{"compound": "Ti4Ni4Si7", "space_group": "I4/mmm", "method": "r2SCAN", "crystallographic density Dx [g/cm3]": 5.39, "E_compound − E_competing phases [meV atom⁻¹]": -12, "cohesive energy [eV/atom]": 5.39, "density of states at the Fermi level [per eV per atom]": 0.51}
{"compound": "rhombohedral Zr-Ir-Al compound Zr2IrAl3", "space_group": "R-3m", "method": "r2SCAN", "crystallographic density Dx [g/cm3]": 7.41, "E_compound − E_competing phases [meV atom⁻¹]": 20, "cohesive energy [eV/atom]": 5.71, "density of states at the Fermi level [per eV per atom]": 0.51}
{"compound": "rhombohedral Cd2SiO4", "space_group": "R-3", "method": "r2SCAN", "crystallographic density Dx [g/cm3]": 5.29, "E_compound − E_competing phases [meV atom⁻¹]": 62, "cohesive energy [eV/atom]": 4.61}
{"compound": "orthorhombic TaMoBC", "space_group": "Cmcm", "method": "r2SCAN", "crystallographic density Dx [g/cm3]": 11.60, "cohesive energy [eV/atom]": 7.48, "density of states at the Fermi level [per eV per atom]": 0.215}
{"compound": "orthorhombic MgGa2SiN4", "space_group": "Pmn2_1", "method": "r2SCAN", "crystallographic density Dx [g/cm3]": 4.69, "E_compound − E_competing phases [meV atom⁻¹]": 6, "cohesive energy [eV/atom]": 4.91}
{"compound": "tetragonal Tm-Cu-Ga compound TmCuGa3", "space_group": "I4mm", "method": "r2SCAN", "crystallographic density Dx [g/cm3]": 8.56, "E_compound − E_competing phases [meV atom⁻¹]": -12, "density of states at the Fermi level [per eV per atom]": 0.16}
{"compound": "HfTiAl", "space_group": "P63/mmc", "method": "r2SCAN", "crystallographic density Dx [g/cm3]": 7.75, "E_compound − E_competing phases [meV atom⁻¹]": 19, "cohesive energy [eV/atom]": 5.22, "density of states at the Fermi level [per eV per atom]": 0.86}
{"compound": "monoclinic CaAgGe (calcium silver germanide)", "space_group": "C2/m", "method": "r2SCAN", "crystallographic density Dx [g/cm3]": 5.63, "E_compound − E_competing phases [meV atom⁻¹]": 63, "cohesive energy [eV/atom]": 3.41, "density of states at the Fermi level [per eV per atom]": 0.40}
{"compound": "La8Ir24GaAl15", "space_group": "Cmm2", "method": "r2SCAN", "crystallographic density Dx [g/cm3]": 12.24, "E_compound − E_competing phases [meV atom⁻¹]": 44, "cohesive energy [eV/atom]": 6.30, "density of states at the Fermi level [per eV per atom]": 0.56}
{"compound": "rhombohedral Sr4ZrO6 (strontium zirconium oxide)", "space_group": "R-3c", "method": "r2SCAN", "crystallographic density Dx [g/cm3]": 5.15, "E_compound − E_competing phases [meV atom⁻¹]": 66, "cohesive energy [eV/atom]": 5.91}
{"compound": "trigonal ordered Rb1.5Na0.5WO4", "space_group": "P-3m1", "method": "r²SCAN+rVV10", "crystallographic density Dx [g/cm3]": 5.14, "E_compound − E_competing phases [meV atom⁻¹]": 0, "cohesive energy [eV/atom]": 5.46}
{"compound": "trigonal CaAlSiH", "space_group": "P3m1", "method": "r2SCAN", "crystallographic density Dx [g/cm3]": 2.29, "E_compound − E_competing phases [meV atom⁻¹]": 5, "cohesive energy [eV/atom]": 3.64}